Calculated properties

crystal & symmetry & system & functional & result \\
\hline
InAu2Sb & P-6m2 & - & DFT-r2SCAN & formation enthalpy -0.2 eV/atom \\
CoNi3Ge2Si2 & Amm2 & Al substituting for Co, 1 in 4 & r²SCAN+rVV10 & energy of substitution 1.6 eV \\